Simulation summary

When P substituting for Se (next to 1 Pb and 5 Sn) in PbSn3Se4 in Cmmm (1 in 16) is calculated with hybrid DFT (HSE06), the calculated HOMO-LUMO energy gap ΔE$_{HL}$ is 0.000 eV.
We ran BLYP on a Zr atom occupying a Hf lattice site (14-fold site) in Ti2Ni-type Hf$_{2}$Pt (1 out of 16) and found that its calculated HOMO-LUMO energy gap ΔE$_{HL}$ is 0.000 eV.
We ran rVV10 on a P atom occupying a Se lattice site in WMoS$_{3}$Se in #164 (1 out of 6) and found that its calculated HOMO-LUMO energy gap ΔE$_{HL}$ is 0.000 eV.
We ran DFT-LDA on neutral Y on the Ca site in CaYSe$_{2}$F in #129 (simulation box of 30 atoms) and found that its calculated HOMO-LUMO energy gap ΔE$_{HL}$ is 0.000 eV.
We ran SCAN+rVV10 on In$_{7}$P$_{4}$As$_{2}$Sb in #44 and found that its calculated HOMO-LUMO energy gap ΔE$_{HL}$ is 0.096 eV.
We ran HSE06+D3(BJ) on a neutral Sn self-interstitial in Hf$_{2}$SnSe$_{5}$Te in #8 (simulation box of 27 atoms) and found that its calculated HOMO-LUMO energy gap ΔE$_{HL}$ is 0.000 eV.
When a neutral Hg vacancy (site 4 of 5) in Be2Hg5Te7 in Cm (42-atom cell) is calculated with DFT (r2SCAN) (remark: doubtful: the moment doesn't fit the electron count, so bands are partly filled on this k-mesh), the calculated HOMO-LUMO energy gap ΔE$_{HL}$ is 0.000 eV.
We ran DD-PBE0 on the neutral Cu interstitial in K$_{4}$RhO$_{5}$ in #79 (simulation box of 30 atoms) and found that its calculated HOMO-LUMO energy gap ΔE$_{HL}$ is 1.603 eV, its total spin magnetic moment of the cell is 8 μ_B and its highest spin moment of any atom is 1.318 μ_B.
We ran r²SCAN+D4 on a Mg atom occupying an Ag lattice site in AgInP$_{2}$Se$_{6}$ in #163 (1 out of 4) and found that its calculated HOMO-LUMO energy gap ΔE$_{HL}$ is 0.000 eV.
When a Mo atom occupying a Mg lattice site (4-fold site) in Mg$_{3}$Nb$_{6}$O$_{11}$ in #164 (1 out of 6) is calculated with PBEsol+U (remark: doubtful: the moment doesn't fit the electron count, so bands are partly filled on this k-mesh), the calculated HOMO-LUMO energy gap ΔE$_{HL}$ is 0.000 eV.
When Pb3SnSe3Te in Amm2 is calculated with hybrid DFT (HSE06), the calculated HOMO-LUMO energy gap ΔE$_{HL}$ is 0.193 eV.
When neutral As on the Ga site (site 2 of 7) in Ga$_{7}$As$_{5}$Sb$_{2}$ in #8 (simulation box of 42 atoms) is calculated with hybrid DFT (HSE06), the calculated HOMO-LUMO energy gap ΔE$_{HL}$ is 0.000 eV.